Computed values

Q: What does r2SCAN give for crystalline WAlN2 deposited on a-HfO2, interfacial oxygen 2 nm⁻² (remark: a learned potential made the glass)?
A: The work function of the parted electrode is 4.698 eV and the unrelaxed work of separation is 4.064 J/m².

Task: estimate the r2SCAN result for amorphous La0.6Al0.4O1.5 on InGaSb2 (remark: a learned potential made the glass; this method failed its lab check).
Answer: insulator density 5.110 g/cm³ and insulator's optical permittivity 3.589

Task: estimate the r²SCAN+rVV10 result for Pd2Si (11-21) on a Si2N2O (100) substrate.
Answer: shortest distance across 1.69 Å

Task: estimate the r2SCAN result for crystalline TiAlN2 deposited on a-HfO2, interfacial oxygen 7 nm⁻² (remark: a learned potential made the glass).
Answer: work function of the parted electrode 6.354 eV

Q: What does r²SCAN+rVV10 give for ZnGeP2 (110) on a Ga2AsP (100) [zincblende (110)] substrate (remark: not checked against measurements)?
A: The valence offset (film less substrate) is -0.13 eV and the conduction offset (film less substrate) is -0.12 eV.

Q: What does r²SCAN+rVV10 give for monoclinic Al2O3 (100) on a Bi2MoO6 (110) substrate?
A: The work of separation is 0.60 J/m², the shortest distance across is 1.92 Å and the interface dipole is 0.62 eV.

Q: What does r²SCAN+rVV10 with HSE06 band edges give for AgInSe2 (110) on a cubic CdSe (110) substrate (remark: not checked against measurements)?
A: The valence offset (film less substrate) is 0.35 eV and the conduction offset (film less substrate) is -0.16 eV.

Task: estimate the r²SCAN+rVV10 result for CaP (10-10) on a ThO2 (110) substrate.
Answer: work of separation 1.23 J/m², shortest distance across 2.30 Å and interface dipole 1.23 eV

Q: What does r2SCAN give for Bi3Fe deposited on a-SiO2 (remark: a learned potential made the glass)?
A: The effective work function is 4.025 eV, the work function of the parted electrode is 4.046 eV and the unrelaxed work of separation is 0.037 J/m².

Q: What does r²SCAN+rVV10 with HSE06 band edges give for P-31m Ta2N(11-2-1) on P-3m1 La2O2Se(0001) (remark: this method failed a lab check: a barrier's change between two metals on one substrate)?
A: The electron barrier is 0.55 eV and the hole barrier is 2.72 eV.

Task: estimate the r²SCAN+rVV10 with HSE06 band edges result for Pt (001)/zinc blende-type BAs (110).
Answer: electron barrier 1.50 eV

Task: estimate the r2SCAN result for amorphous SiO2/largely crystalline HfO2 with an oxide layer of 75% Po and 25% La (remark: a learned potential made the glass).
Answer: added thickness 3.116 Å and energy per cation from its crystalline oxide -0.178 eV

Q: What does r²SCAN+rVV10 give for P42/nmc HfO2(001), distorted by relaxation, on Fm-3m TaC(100) (remark: this method missed its lab check)?
A: The static permittivity of the film along the normal is 18.6.

Task: estimate the a dielectric-dependent hybrid+SOC result for the BiSc0.75In0.25O3/Sr0.5Pb0.5SnO3 interface, (001) orientation, at the in-plane lattice constant of BiSc0.75In0.25O3.
Answer: hole barrier from the first layer into the second 0.316 eV, calculated first layer's gap 3.490 eV and calculated second layer's gap 3.318 eV

Q: What does r²SCAN+rVV10 with HSE06 band edges give for Mg2SiO4 (101) on a ZnSe (100) substrate?
A: The valence offset (film less substrate) is -2.03 eV and the conduction offset (film less substrate) is 2.41 eV.

Task: estimate the r²SCAN+rVV10 result for TeO2 (100) on a CdAs2 (110) substrate.
Answer: work of separation 0.76 J/m², shortest distance across 2.19 Å and interface dipole -0.25 eV

Task: estimate the r2SCAN result for a Ti/4H-SiC (000-1) stack.
Answer: interface energy -0.97 J/m²

Q: What does r²SCAN+rVV10 give for RuS2 (100) on a hexagonal CuAlO2 (10-10) substrate?
A: The work of separation is 0.48 J/m², the shortest distance across is 2.41 Å and the interface dipole is 0.15 eV.

Q: What does r²SCAN+rVV10 give for triclinic HfZrO4 (101) [baddeleyite (-101)] on an Ag4SiO4 (111) substrate?
A: The work of separation is 1.44 J/m², the shortest distance across is 2.04 Å and the interface dipole is -1.47 eV.

Q: What does r²SCAN+rVV10 give for La2BiO2 (101) on a PbS (111) substrate (remark: this method failed a lab check: work of separation)?
A: The work of separation is 0.88 J/m².

Q: What does r²SCAN+rVV10 give for two-layer TaNi2Se3?
A: The normal stiffness is 64.9 GPa/nm, the shear stiffness is 13.9 GPa/nm and the gap between the layers' outermost nuclei is 2.839 Å.

Task: estimate the HSE06+SOC result for In0.1875Al0.5Ga0.3125P/AlAs on GaAs(110).
Answer: electron barrier from the first layer into the second -0.001 eV, hole barrier from the first layer into the second -0.117 eV, calculated first layer's gap 2.087 eV and calculated second layer's gap 1.969 eV

Task: estimate the dielectric-dependent PBE0 result for a-Sr0.7Zr0.3O1.3 on a 1L WS2 substrate (remark: a learned potential made the glass; this method failed its lab check).
Answer: calculated insulator gap 5.086 eV

Task: estimate the r²SCAN+rVV10 result for cubic BN (110) on a Pt (100) substrate (remark: this method missed its lab check).
Answer: static permittivity of the film along the normal 7.14

Q: What does r²SCAN+rVV10 give for Sb(0001) on TaC(110) (rock salt structure)?
A: The work of separation is 1.53 J/m², the work of adhesion (at most twice the metal's surface energy) is 0.60 J/m², the contact angle is 0 degrees and the spacing is 2.32 Å.

Task: estimate the r2SCAN result for As in place of Si at the interface of CoSi2(001) on Si(001), with half a plane of Co (1.69×10¹⁴ per cm²) (remark: a nearly equal site gives another shift; an idealized interface; this method failed its lab check).
Answer: shift of the electron barrier (doped less clean) -0.24 eV

Q: What does r²SCAN+rVV10 with HSE06 band edges give for Im-3m Cr(100) on P63/mmc LiO(10-10) (remark: this method failed a lab check: a barrier's change between two metals on one substrate)?
A: The electron barrier is 2.66 eV and the hole barrier is 1.70 eV.

Task: estimate the r²SCAN with HSE06 band edges result for a Ni/diamond (110) stack (remark: this method failed its lab check).
Answer: electron barrier 4.16 eV and hole barrier 1.14 eV
Experimentally, Ni on C (diamond) has a Schottky barrier for electrons of 4.3 eV (film, (111) face, P-doped, oxygen-terminated surface, approximate, same for other metals) and a Schottky barrier for holes of 1.6 eV (film, (111) face, 300 K, B-doped p-type, homoepitaxial, C-V).

Task: estimate the r2SCAN result for crystalline Nb3ZrN4 deposited on a-HfO2 (remark: a learned potential made the glass).
Answer: work function of the parted electrode 2.617 eV and unrelaxed work of separation 2.285 J/m²

Q: What does r2SCAN give for crystalline Mo3TiC4 deposited on a-Al2O3, interfacial oxygen 7 nm⁻² (remark: a learned potential made the glass)?
A: The work function of the parted electrode is 5.309 eV.

Task: estimate the r²SCAN+rVV10 result for Ta2N (10-10) on a Fe2O3 (01-12) substrate (remark: this method failed a lab check: work of separation).
Answer: work of separation 3.80 J/m²

Q: What does r²SCAN+rVV10 give for NiO (100) on a Si (100) substrate?
A: The shortest distance across is 1.73 Å and the interface dipole is -1.11 eV.